Relaxed structures from a DFT study of Pt on Zn's site in Zn2SnO4 (P4122)

They can include metastable forms and reference structures, such as a clean host or a free molecule. Learned potentials proposed many of the starting structures, and made any amorphous part.

A periodic cell (O64PtSn16Zn31, charge +1, atomic moments summing to 0.9 μB), relaxed in r2SCAN with forces of up to 0.17 eV/Å left:
112
Lattice="6.133 6.133 -8.6148 6.133 -6.133 -8.6148 -6.133 6.133 -8.6148" pbc="T T T"
O 6.099 4.609 -23.651
Zn 4.797 6.18 -23.693
O 4.581 3.243 -21.63
Zn 6.169 4.864 -21.58
O 4.583 6.114 -21.594
O 7.712 3.308 -21.488
Sn 3.094 4.723 -21.534
O 2.937 4.549 -19.469
O 6.214 4.647 -19.474
O 2.925 1.575 -19.386
O 6.209 1.632 -19.371
Sn 7.58 3.132 -19.415
O 9.061 1.623 -19.331
O 2.926 7.689 -19.275
Zn 4.588 4.576 -18.329
Sn 3.103 1.379 -17.355
O 1.59 2.873 -17.369
O 4.635 0.056 -17.279
O 7.737 0.091 -17.294
Zn 6.168 1.397 -17.282
Sn 9.223 1.474 -17.254
O 7.714 2.962 -17.343
O 1.561 6.156 -17.256
O 1.579 9.042 -17.302
O 10.725 0.1 -17.183
Zn 0.029 1.395 -17.233
O 4.542 2.925 -17.152
Zn 0 7.501 -17.219
Sn 3.055 7.536 -17.205
O 4.532 6.128 -17.088
Zn 1.416 4.505 -16.229
Zn 7.678 4.577 -16.155
O 3.35 1.276 -15.308
Zn 4.867 -0.07 -15.175
O 6.138 1.548 -15.161
O 9.363 1.586 -15.174
O -0.011 1.631 -15.146
Sn 4.727 2.975 -15.094
Sn -1.442 3.09 -15.065
Zn -1.395 6.164 -15.066
O -0.046 7.72 -15.121
O 3.228 7.665 -15.133
Sn -1.402 9.232 -15.078
O 9.38 -1.539 -14.989
O 5.986 4.547 -15.031
O -0.108 4.608 -15.008
Zn 4.85 6.195 -15.038
O 2.751 3.83 -14.813
Zn 7.736 1.553 -13.991
Pt 2.002 1.959 -14.008
Zn 1.564 7.733 -13.994
O 4.544 -2.906 -13.019
Sn 3.082 -1.351 -12.983
O 4.609 -0.032 -12.995
O 1.626 0.14 -12.984
O -1.621 3.218 -12.995
O 4.507 3.165 -13.01
O 4.516 6.022 -13.04
O -1.607 6.086 -12.972
O 7.723 -2.903 -12.864
Zn 6.145 -1.364 -12.922
O 7.718 -0.054 -12.867
Sn 3.017 4.682 -12.857
Zn 6.11 4.697 -12.914
Zn -0.065 4.809 -12.869
O 1.564 6.09 -12.877
O 7.674 3.194 -12.836
O 1.339 3.287 -12.652
Zn -1.54 7.726 -11.887
Zn 4.555 7.706 -11.889
Zn 4.565 1.53 -11.794
Zn -1.551 1.583 -11.834
O 2.921 -1.492 -10.904
O -3.236 4.541 -10.856
O 6.171 -4.569 -10.766
Sn 7.557 -3.075 -10.814
O 6.196 -1.566 -10.824
Zn 7.526 -0.015 -10.765
Zn 1.405 0.071 -10.788
Sn 7.559 3.048 -10.758
O 6.159 4.535 -10.839
O 2.916 4.564 -10.816
Zn 1.366 6.183 -10.767
O 6.193 1.544 -10.696
O 2.893 1.623 -10.653
O 0.039 4.634 -10.75
O 0.031 1.579 -10.64
Sn 1.37 3.117 -10.622
Zn 4.567 -1.534 -9.709
Zn -1.605 4.531 -9.692
Zn 4.581 4.593 -9.658
O -4.56 6.174 -8.741
O 1.563 0.071 -8.642
O 4.559 0.069 -8.561
Zn -0.018 1.331 -8.589
Sn 3.068 1.443 -8.583
O 1.585 2.945 -8.607
O 4.559 -3.168 -8.537
O -1.584 2.889 -8.521
O 4.558 2.94 -8.524
Zn -4.558 4.597 -7.562
Zn 1.611 4.63 -7.514
O -0.027 1.584 -6.496
O 3.234 1.594 -6.522
Sn -1.424 3.061 -6.461
O 3.163 -1.58 -6.372
O -2.908 4.531 -6.417
O -0.024 4.543 -6.414
Zn 1.598 1.573 -5.367
Sn 3.029 -1.433 -4.308
O 1.513 -0.078 -4.281
Zn 1.315 -0.015 -2.192

A periodic cell (O64PtSn16Zn31, charge +1, atomic moments summing to 2.8 μB), relaxed in r2SCAN with forces of up to 0.14 eV/Å left:
112
Lattice="6.133 6.133 -8.6148 6.133 -6.133 -8.6148 -6.133 6.133 -8.6148" pbc="T T T"
Zn 4.684 6.096 -23.706
O 6.071 4.577 -23.627
O 4.552 3.2 -21.623
O 4.575 6.069 -21.599
Zn 6.096 4.685 -21.519
O 7.711 3.199 -21.444
Zn 4.572 7.687 -20.459
O 2.928 4.559 -19.466
Sn 7.563 3.059 -19.374
O 6.19 4.561 -19.433
O 2.929 1.581 -19.32
O 6.19 1.562 -19.327
O 9.06 1.576 -19.302
O 2.928 7.713 -19.299
Zn 4.566 4.582 -18.305
O 1.569 0.07 -17.271
O 7.698 0.053 -17.284
Sn 3.079 1.436 -17.273
O 1.582 2.919 -17.309
O 7.707 2.929 -17.309
O 1.572 6.192 -17.28
O 1.58 9.062 -17.312
O 4.566 0.057 -17.176
O 10.69 0.058 -17.181
Zn 6.136 1.369 -17.229
Sn 9.189 1.433 -17.237
O 4.568 6.195 -17.176
Zn 0.005 7.505 -17.229
Sn 3.068 7.571 -17.23
O 4.558 2.928 -17.143
Zn 1.561 4.578 -16.152
O -0.132 1.55 -15.193
O 3.266 1.561 -15.184
O 9.33 1.578 -15.165
O 3.212 7.712 -15.159
Zn 4.781 -0.011 -15.077
O 6.075 1.571 -15.13
Sn -1.491 3.101 -15.091
Sn 4.733 3.095 -15.08
Zn -1.371 6.142 -15.075
Zn 4.76 6.151 -15.081
O -0.053 7.699 -15.129
Sn -1.43 9.195 -15.08
O 3.205 -1.577 -14.975
O 6.077 -1.565 -15.016
O 9.337 -1.581 -14.989
O -0.062 4.546 -15.022
O 3.207 4.546 -14.985
O 6.085 4.593 -15.017
Pt 1.529 1.533 -14.004
Zn 7.687 1.565 -13.991
Zn 1.565 7.689 -14.008
O 4.578 -2.943 -13.01
O 4.544 -0.062 -12.973
O -1.578 3.199 -13.022
O 4.544 3.203 -13.011
O -1.562 6.072 -12.979
O 4.586 6.089 -12.979
Sn 3.099 -1.49 -12.904
Zn 6.14 -1.366 -12.921
Sn 9.196 -1.433 -12.919
O 7.702 -0.052 -12.868
Sn -3.065 4.703 -12.917
Sn 3.096 4.729 -12.917
Zn -0.006 4.775 -12.922
Zn 6.144 4.766 -12.92
O 1.574 6.073 -12.87
O 7.712 -2.922 -12.838
O 1.552 -0.127 -12.807
O 7.71 3.214 -12.837
O 1.567 3.256 -12.811
Zn -1.553 7.687 -11.851
Zn 4.575 1.559 -11.838
O -3.205 4.559 -10.851
O 2.928 4.557 -10.855
Sn 7.568 -3.06 -10.771
O 2.922 -1.579 -10.844
O 6.192 -1.562 -10.824
Zn 7.511 0.006 -10.766
Sn 7.566 3.067 -10.766
O 0.059 4.569 -10.825
O 6.195 4.571 -10.824
Zn 1.374 6.135 -10.77
O 6.2 -4.566 -10.724
Zn 1.369 -0.016 -10.71
O 0.07 1.569 -10.725
O 2.916 1.581 -10.685
O 6.191 1.567 -10.713
Sn 1.433 3.08 -10.724
Zn 4.579 -1.553 -9.693
Zn -1.562 4.572 -9.696
Zn 4.581 4.567 -9.697
Zn 6.113 -4.763 -8.676
O 1.571 0.068 -8.659
O 1.581 2.925 -8.679
O 4.568 0.057 -8.558
Zn -0.003 1.378 -8.611
Sn 3.077 1.438 -8.608
O 4.549 -3.208 -8.536
O -1.572 2.93 -8.535
O 4.56 2.929 -8.532
Zn 1.556 -1.55 -7.541
Zn -4.574 4.573 -7.534
Zn 1.559 4.575 -7.53
O -0.05 1.572 -6.52
O 3.214 1.578 -6.542
Sn -1.425 3.065 -6.47
O 3.19 -1.551 -6.376
Zn 1.563 1.562 -5.387
O 1.575 -0.053 -4.252
Zn -1.554 1.56 -3.224
Zn 1.386 -0.003 -2.159

A periodic cell (O64PtSn16Zn31, charge +3, atomic moments summing to 0.9 μB), relaxed in r2SCAN with forces of up to 0.42 eV/Å left:
112
Lattice="6.133 6.133 -8.6148 6.133 -6.133 -8.6148 -6.133 6.133 -8.6148" pbc="T T T"
Zn 4.842 6.183 -23.672
O 6.122 4.624 -23.637
O 4.6 3.263 -21.631
Zn 6.176 4.838 -21.557
O 4.62 6.124 -21.593
O 7.707 3.322 -21.476
Sn 3.113 4.739 -21.543
O 2.938 4.559 -19.483
O 6.237 4.654 -19.466
O 2.937 1.584 -19.41
O 6.22 1.64 -19.35
Sn 7.603 3.136 -19.395
O 9.085 1.622 -19.303
O 2.918 7.702 -19.294
Zn 4.587 4.59 -18.35
Sn 3.1 1.393 -17.394
O 1.58 2.874 -17.386
O 4.631 0.062 -17.255
O 7.768 0.103 -17.274
Zn 0.056 1.414 -17.26
Zn 6.187 1.395 -17.275
O 7.748 2.958 -17.318
O 1.543 6.184 -17.293
O 1.567 9.057 -17.326
O 10.781 0.112 -17.152
Sn 9.265 1.481 -17.222
O 4.54 2.927 -17.167
Sn 3.046 7.548 -17.222
O 4.526 6.13 -17.099
Zn 1.383 4.542 -16.288
O 3.301 1.3 -15.324
Zn 4.841 -0.076 -15.17
O 6.127 1.546 -15.153
O 9.457 1.579 -15.141
Sn 4.71 2.963 -15.136
Zn -1.395 6.178 -15.063
Zn 4.814 6.185 -15.07
O -0.046 7.737 -15.135
O 3.221 7.656 -15.145
Sn -1.401 9.254 -15.08
O 9.39 -1.52 -14.992
O 0.219 1.687 -14.994
Sn -1.382 3.099 -15.024
O 5.951 4.518 -14.953
O -0.089 4.639 -14.995
O 2.706 3.883 -14.873
Zn 7.758 1.561 -14.002
Pt 2.029 2.03 -13.987
Zn 1.556 7.758 -14.013
O 3.891 2.711 -13.136
O 4.512 5.949 -13.053
O 4.54 -2.943 -13.027
Sn 3.092 -1.389 -12.977
O 4.635 -0.091 -13.012
O 1.692 0.22 -13.007
O -1.598 3.228 -12.968
O -1.598 6.105 -12.971
O 7.721 -2.875 -12.879
Zn 6.175 -1.392 -12.946
O 7.73 -0.041 -12.878
O 7.654 3.222 -12.859
Sn 2.958 4.707 -12.874
Zn 6.188 4.822 -12.934
O 1.547 6.13 -12.859
Zn -0.08 4.852 -12.836
O 1.293 3.303 -12.673
Zn 4.556 7.698 -11.881
Zn -1.52 7.753 -11.896
Zn -1.548 1.582 -11.816
Zn 4.534 1.389 -11.72
O 2.936 -1.48 -10.895
O 6.129 4.528 -10.909
O -3.242 4.556 -10.862
Sn 7.564 -3.07 -10.832
O 6.189 -1.57 -10.838
Zn 7.523 -0.011 -10.783
Sn 7.548 3.05 -10.783
O 2.924 4.55 -10.837
Zn 1.412 0.061 -10.748
O 6.176 1.546 -10.711
O 0.055 4.641 -10.747
Zn 1.389 6.198 -10.737
O 0.039 1.578 -10.631
O 2.87 1.589 -10.619
Sn 1.386 3.109 -10.607
Zn 4.588 -1.535 -9.686
Zn -1.603 4.536 -9.691
Zn 4.593 4.598 -9.656
O -4.557 6.18 -8.755
O 1.547 0.069 -8.6
O 4.559 0.079 -8.556
Zn -0.023 1.344 -8.58
Zn 6.123 1.403 -8.61
Sn 3.058 1.452 -8.554
O 1.574 2.948 -8.596
O 4.646 -3.191 -8.491
O -1.582 2.89 -8.529
O 4.555 2.951 -8.525
Zn -4.555 4.599 -7.571
Zn 1.568 -1.563 -7.52
Zn 1.614 4.631 -7.503
O -0.036 1.564 -6.493
O 3.245 1.601 -6.508
Sn -1.431 3.052 -6.464
O 3.188 -1.588 -6.368
O -2.907 4.538 -6.419
O -0.036 4.543 -6.428
Zn 1.604 1.61 -5.381
Sn 3.051 -1.43 -4.315
O 1.565 -0.034 -4.282
Zn 1.337 -0.017 -2.191
O 0.052 1.549 -2.175

A periodic cell (O64PtSn16Zn31, charge -2), relaxed in r2SCAN with forces of up to 0.37 eV/Å left:
112
Lattice="6.133 6.133 -8.6148 6.133 -6.133 -8.6148 -6.133 6.133 -8.6148" pbc="T T T"
Zn 4.779 6.155 -23.687
O 4.554 3.215 -21.639
O 4.547 6.078 -21.588
Zn 6.137 4.791 -21.545
O 7.701 3.196 -21.439
O 2.937 4.559 -19.472
O 2.933 1.582 -19.369
Sn 7.57 3.092 -19.386
O 6.162 4.56 -19.396
O 6.178 1.613 -19.315
O 9.046 1.596 -19.278
O 2.919 7.694 -19.309
Zn 4.558 4.525 -18.258
Sn 3.072 1.318 -17.323
O 1.615 2.895 -17.326
O 7.677 2.94 -17.309
O 1.559 6.152 -17.275
O 1.57 9.038 -17.322
O 7.665 0.102 -17.245
O 10.666 0.066 -17.187
Zn 0.018 1.361 -17.204
Zn 6.102 1.472 -17.183
Sn 9.185 1.454 -17.216
O 4.574 6.192 -17.211
Sn 3.05 7.536 -17.231
O 4.47 2.89 -17.068
Zn 1.608 4.49 -16.07
Zn 7.642 4.566 -16.133
O 3.057 0.705 -15.424
O -0.133 1.56 -15.207
O 9.279 1.601 -15.154
O 3.206 7.677 -15.17
Zn 4.84 -0.056 -15.144
O 5.994 1.598 -15.085
Sn -1.426 3.06 -15.085
Zn -1.389 6.139 -15.086
Zn 4.791 6.132 -15.095
O -0.064 7.704 -15.134
Sn -1.425 9.214 -15.088
O 9.334 -1.574 -14.996
O 6.017 4.515 -15.031
O -0.078 4.595 -15.032
O -0.056 10.705 -15.044
Sn 4.52 3.066 -14.942
O 3.228 4.832 -14.929
Pt 2.334 1.996 -14.147
Zn 7.642 1.57 -14.005
Zn 1.566 7.73 -14.011
O 4.575 -2.902 -12.999
Sn 3.047 -1.404 -12.952
O 4.6 -0.09 -12.973
O -1.567 3.209 -13.013
Zn 0.025 4.792 -12.951
O -1.569 6.08 -12.983
Zn 6.121 -1.399 -12.909
Sn 9.197 -1.431 -12.926
O 7.688 -0.069 -12.882
Sn -3.05 4.68 -12.925
Zn 6.153 4.788 -12.948
O 4.629 6.204 -12.924
O 7.709 -2.923 -12.835
O 1.537 -0.11 -12.788
O 7.723 3.203 -12.84
O 1.605 3.405 -12.791
O 4.66 3.423 -12.829
Sn 3.115 4.871 -12.843
O 1.55 6.171 -12.811
Zn 4.503 1.607 -11.955
Zn -1.542 1.567 -11.854
Zn -1.532 7.705 -11.865
O -3.193 4.52 -10.875
Sn 7.585 -3.051 -10.751
O 2.943 -1.586 -10.849
O 6.202 -1.562 -10.807
Zn 1.365 0.006 -10.787
Zn 7.486 0.013 -10.775
Sn 1.458 3.097 -10.77
Sn 7.55 3.063 -10.774
O 0.059 4.568 -10.839
O 2.916 4.637 -10.78
O 6.203 4.573 -10.808
O 6.189 -4.524 -10.701
O 0.069 1.601 -10.718
O 2.93 1.608 -10.677
O 6.164 1.568 -10.741
Zn 1.306 6.159 -10.712
Zn 4.567 -1.551 -9.698
Zn -1.553 4.505 -9.722
Zn 4.591 4.587 -9.688
O -4.622 6.12 -8.846
O 1.563 0.066 -8.664
O 1.578 2.943 -8.696
O -1.471 6.165 -8.732
O 4.556 0.073 -8.565
Zn -0.012 1.385 -8.647
Sn 3.06 1.446 -8.619
Zn 6.135 1.362 -8.625
O 4.505 -3.171 -8.543
O -1.578 2.888 -8.533
O 4.553 2.932 -8.532
Zn -4.548 4.637 -7.553
Zn 1.566 4.594 -7.551
O -0.038 1.554 -6.527
O 3.205 1.591 -6.549
O 3.193 -1.571 -6.379
Sn -1.443 3.019 -6.448
O -2.988 4.348 -6.365
O -0.061 4.527 -6.431
Zn 1.569 1.577 -5.387
O 1.586 -0.06 -4.283
Zn -1.569 1.657 -3.178
Zn 1.324 0.018 -2.23

A periodic cell (O64PtSn16Zn31, charge -1, atomic moments summing to 0.9 μB), relaxed in r2SCAN with forces of up to 0.36 eV/Å left:
112
Lattice="6.133 6.133 -8.6148 6.133 -6.133 -8.6148 -6.133 6.133 -8.6148" pbc="T T T"
Zn 4.752 6.152 -23.706
O 6.075 4.572 -23.648
O 4.557 3.218 -21.632
Zn 6.157 4.826 -21.57
O 4.561 6.086 -21.583
O 7.715 3.223 -21.471
Sn 3.079 4.705 -21.532
O 2.931 4.553 -19.471
O 6.194 4.598 -19.45
O 2.933 1.575 -19.355
O 6.199 1.609 -19.36
Sn 7.575 3.104 -19.407
O 9.052 1.598 -19.313
O 2.907 7.7 -19.305
Zn 4.58 4.568 -18.316
O 4.628 0.049 -17.272
O 7.706 0.087 -17.288
Sn 3.106 1.394 -17.308
Zn 6.147 1.412 -17.255
O 1.617 2.901 -17.335
O 7.695 2.949 -17.34
O 1.547 6.171 -17.282
O 1.558 9.052 -17.318
O 10.671 0.062 -17.217
Zn 0.008 1.365 -17.221
Sn 9.203 1.466 -17.242
O 4.563 2.932 -17.152
O 4.536 6.171 -17.168
Sn 3.042 7.551 -17.235
Zn 7.692 4.568 -16.154
Zn 1.54 4.522 -16.147
O 3.417 1.334 -15.312
O -0.164 1.552 -15.243
O 9.295 1.6 -15.178
O 3.194 7.679 -15.166
Zn 4.859 -0.056 -15.14
O 6.124 1.568 -15.144
Sn 4.715 3.032 -15.065
Sn -1.428 3.064 -15.081
Zn -1.389 6.134 -15.081
Zn 4.731 6.109 -15.074
O -0.067 7.702 -15.126
Sn -1.428 9.212 -15.077
O 9.346 -1.561 -14.989
O 3.189 4.507 -14.973
O -0.076 4.594 -15.024
O 6.061 4.565 -15.05
Zn 7.71 1.556 -13.993
Zn 1.554 7.704 -14.001
Pt 2.089 1.907 -13.87
O 4.558 -2.94 -13.016
O 4.62 -0.093 -12.986
O -1.606 3.214 -13.003
O 4.656 3.291 -12.984
O -1.595 6.084 -12.973
O 4.543 6.088 -12.979
Sn 3.082 -1.417 -12.945
Zn 6.145 -1.405 -12.924
O 7.703 -0.069 -12.871
Sn 3.055 4.692 -12.89
Zn -0.041 4.813 -12.889
Zn 6.13 4.775 -12.932
O 1.573 6.101 -12.862
O 7.715 -2.927 -12.844
O 1.602 -0.065 -12.831
O 7.701 3.201 -12.841
O 1.37 3.377 -12.657
Zn 4.466 1.573 -11.928
Zn -1.542 7.714 -11.871
Zn -1.544 1.576 -11.849
Zn 4.566 7.697 -11.839
O 2.943 -1.562 -10.863
O -3.232 4.537 -10.862
Sn 7.572 -3.066 -10.773
O 6.198 -1.573 -10.82
Zn 1.39 0.04 -10.784
Zn 7.475 0.009 -10.78
Sn 7.531 3.051 -10.778
O 2.924 4.572 -10.823
O 6.185 4.57 -10.818
Zn 1.371 6.169 -10.769
O 6.193 -4.561 -10.72
O 0.033 1.584 -10.657
O 6.141 1.564 -10.74
Sn 1.381 3.118 -10.659
O 0.031 4.633 -10.741
O 2.893 1.622 -10.648
Zn 4.57 -1.544 -9.698
Zn -1.607 4.54 -9.691
Zn 4.572 4.578 -9.694
O 1.57 0.063 -8.657
O -4.549 6.172 -8.725
O 4.512 -3.16 -8.555
O 4.557 0.072 -8.562
Zn -0.02 1.328 -8.596
Sn 3.063 1.447 -8.601
Zn 6.121 1.376 -8.623
O 1.569 2.94 -8.627
O -1.599 2.9 -8.527
O 4.552 2.936 -8.523
Zn -4.569 4.599 -7.541
Zn 1.581 4.62 -7.534
O -0.072 1.539 -6.509
O 3.205 1.586 -6.534
Sn -1.448 3.036 -6.463
O 3.198 -1.567 -6.378
O -2.919 4.518 -6.398
O -0.042 4.52 -6.42
Zn 1.554 1.562 -5.39
Sn 3.051 -1.447 -4.314
O 1.556 -0.061 -4.266
Zn 1.352 -0.007 -2.171

A periodic cell (O64PtSn16Zn31, charge +2), relaxed in HSE06 with forces of up to 0.16 eV/Å left:
112
Lattice="6.133 6.133 -8.6148 6.133 -6.133 -8.6148 -6.133 6.133 -8.6148" pbc="T T T"
O 6.039 4.579 -23.644
Zn 4.696 6.111 -23.641
O 4.542 3.207 -21.632
O 4.56 6.07 -21.583
Zn 6.133 4.743 -21.529
O 7.718 3.202 -21.439
Zn 4.577 7.679 -20.425
O 2.937 4.538 -19.474
Sn 7.572 3.072 -19.383
O 6.213 4.563 -19.434
O 2.917 1.581 -19.287
O 6.207 1.573 -19.312
O 9.065 1.585 -19.269
O 2.92 7.719 -19.285
Zn 4.598 4.605 -18.306
O 7.718 0.047 -17.274
O 1.484 0.162 -17.266
O 1.494 2.864 -17.31
O 7.743 2.943 -17.316
O 1.569 6.203 -17.283
O 1.585 9.079 -17.323
O 4.546 0.047 -17.188
O 10.778 0.16 -17.197
Sn 3.118 1.437 -17.244
Zn 6.132 1.361 -17.231
Sn 9.147 1.437 -17.218
O 4.555 6.211 -17.178
Sn 3.064 7.576 -17.225
O 4.522 2.943 -17.146
Zn 1.542 4.649 -16.098
Zn 1.533 10.673 -16.116
O -0.07 1.558 -15.218
O 3.199 1.585 -15.193
O 6.056 1.573 -15.15
O 9.346 1.581 -15.175
O 3.198 7.719 -15.167
Zn 4.75 -0.006 -15.067
Sn 4.692 3.072 -15.079
Zn -1.387 6.145 -15.074
Zn 4.745 6.14 -15.079
O -0.072 7.709 -15.131
Sn -1.441 9.197 -15.079
O 3.192 -1.581 -14.989
O 9.341 -1.569 -14.992
Sn -1.481 3.081 -15.032
O -0.093 4.538 -15.024
O 3.192 4.542 -14.985
O 6.051 4.563 -15.028
Zn 1.618 1.55 -13.972
Zn 7.661 1.555 -13.985
Zn 1.554 7.688 -13.999
O 4.547 -2.936 -13.011
O 4.555 -0.075 -12.973
O -1.591 3.19 -13.004
O 4.546 3.201 -13.023
O -1.575 6.055 -12.976
O 4.563 6.059 -12.965
Sn 3.063 -1.443 -12.926
Zn 6.128 -1.378 -12.936
Sn 9.202 -1.435 -12.929
O 1.568 -0.074 -12.883
O 7.706 -0.078 -12.872
Sn 3.068 4.69 -12.922
Zn 6.131 4.742 -12.933
Zn 0.003 4.755 -12.911
O 1.576 6.058 -12.874
O 7.721 -2.943 -12.844
O 1.584 3.197 -12.837
O 7.721 3.207 -12.83
Zn -1.53 7.688 -11.862
Zn 4.513 7.683 -11.875
Zn 4.577 1.555 -11.848
O 2.938 -1.591 -10.863
O -3.21 4.563 -10.855
O 2.939 4.552 -10.86
Sn 7.611 -3.051 -10.817
O 6.224 -1.595 -10.823
Zn 1.385 0.007 -10.768
Zn 7.518 0.012 -10.773
Sn 1.444 3.063 -10.769
Sn 7.572 3.063 -10.769
O 0.08 4.558 -10.825
O 6.224 4.578 -10.818
Zn 1.381 6.127 -10.781
O 0.076 1.574 -10.717
O 2.933 1.586 -10.68
O 6.203 1.576 -10.717
O 6.202 -4.575 -10.629
Zn 4.588 -1.483 -9.75
Zn -1.539 4.544 -9.702
Zn 4.598 4.539 -9.732
O 1.575 0.078 -8.67
O 1.588 2.928 -8.711
Pt 6.129 -4.628 -8.616
O 4.561 0.071 -8.564
Zn -0.001 1.386 -8.616
Sn 3.066 1.443 -8.622
Zn 6.132 1.393 -8.616
O 4.635 -3.266 -8.538
O -1.59 2.927 -8.521
O 4.546 2.946 -8.524
Zn 1.533 -1.527 -7.541
Zn 1.537 4.545 -7.531
O 3.211 1.585 -6.563
O -0.079 1.574 -6.516
Sn -1.446 3.063 -6.463
O 3.194 -1.595 -6.373
O -0.082 4.559 -6.408
Zn 1.554 1.546 -5.422
Sn 3.061 -1.435 -4.304
O 1.57 -0.063 -4.264
Zn 1.435 -0.022 -2.206

A periodic cell (O64PtSn16Zn31), relaxed in HSE06:
112
Lattice="6.133 6.133 -8.6148 6.133 -6.133 -8.6148 -6.133 6.133 -8.6148" pbc="T T T"
Zn 4.714 6.069 -23.766
O 4.559 6.064 -21.655
O 4.551 3.192 -21.638
Zn 6.118 4.733 -21.547
O 7.722 3.195 -21.442
Zn 4.564 7.656 -20.475
O 2.977 4.614 -19.53
O 6.199 1.571 -19.36
Sn 7.573 3.053 -19.38
O 6.204 4.548 -19.439
O 2.931 1.581 -19.295
O 9.056 1.557 -19.284
O 2.929 7.741 -19.292
Zn 4.568 4.577 -18.289
O 2.034 3.263 -17.392
O 7.562 0.068 -17.299
O 1.538 0.176 -17.258
O 7.757 2.919 -17.327
O 1.559 6.265 -17.277
O 1.596 9.109 -17.326
O 4.505 0.08 -17.173
Sn 9.143 1.34 -17.229
Zn 6.1 1.402 -17.228
Sn 3.095 1.524 -17.228
O 4.546 6.216 -17.173
Sn 3.065 7.602 -17.229
O 4.686 2.922 -17.115
Zn 7.672 4.561 -16.161
Zn 1.575 4.66 -16.119
O -0.086 1.546 -15.181
O 3.205 1.62 -15.169
O 9.312 1.59 -15.177
O 3.199 7.733 -15.166
Zn 4.748 0 -15.079
O 6.052 1.568 -15.085
Sn -1.483 3.052 -15.067
Sn 4.716 3.08 -15.051
Zn -1.389 6.115 -15.086
Zn 4.744 6.142 -15.065
O -0.082 7.684 -15.122
Sn -1.46 9.166 -15.081
O 3.192 -1.58 -14.984
O -0.087 4.526 -15.046
O 3.235 4.577 -14.956
O 6.074 4.576 -15.001
O -0.088 10.664 -15.04
Zn 1.573 1.546 -14.008
Zn 7.677 1.555 -13.982
Zn 1.546 7.687 -13.998
O 4.545 -2.934 -13.006
O 4.553 -0.083 -12.967
O -1.599 3.185 -13.023
O 4.547 3.208 -12.995
O -1.576 6.043 -12.981
Sn 3.059 -1.445 -12.925
Zn 6.135 -1.393 -12.918
Sn 9.196 -1.44 -12.944
O 1.56 -0.082 -12.891
O 7.699 -0.073 -12.875
O 1.57 3.186 -12.851
Zn -0.005 4.728 -12.938
Sn 3.062 4.692 -12.913
Zn 6.128 4.767 -12.904
O 1.559 6.047 -12.885
O 4.557 6.069 -12.942
O 7.708 -2.938 -12.791
O 7.716 3.213 -12.821
Zn -1.554 7.683 -11.866
Zn 4.574 1.545 -11.847
Zn 4.559 7.692 -11.831
O 2.932 -1.601 -10.866
O 2.893 4.516 -10.88
O -3.213 4.568 -10.858
O 6.223 -1.567 -10.801
Zn 1.366 -0.017 -10.776
Zn 7.538 0.022 -10.777
Sn 1.421 3.04 -10.786
Sn 7.565 3.08 -10.764
O 0.046 4.53 -10.839
O 6.205 4.58 -10.8
Zn 1.334 6.112 -10.779
O 6.223 -4.539 -10.665
Sn 7.632 -3.012 -10.728
O 0.055 1.55 -10.731
O 2.915 1.56 -10.685
O 6.205 1.582 -10.726
Zn 4.582 -1.558 -9.719
Zn 4.553 4.504 -9.715
Zn -1.559 4.591 -9.686
O 1.551 0.052 -8.673
O 1.576 2.905 -8.724
Pt 6.129 -4.622 -8.615
O 4.543 0.032 -8.57
Zn -0.008 1.379 -8.614
Sn 3.05 1.405 -8.621
Zn 6.11 1.383 -8.624
O 4.567 -3.282 -8.545
O -1.582 2.941 -8.518
O 4.553 2.853 -8.528
O 4.147 5.868 -8.447
Zn 1.552 4.572 -7.57
Zn -4.596 4.602 -7.533
O 3.191 1.543 -6.559
O -0.078 1.576 -6.504
Sn -1.442 3.072 -6.456
O 3.193 -1.599 -6.374
O -0.079 4.559 -6.409
O 3.139 4.446 -6.343
Zn 1.551 1.569 -5.378
Sn 3.058 -1.439 -4.308
O 1.572 -0.062 -4.249
Zn 1.421 0.011 -2.16
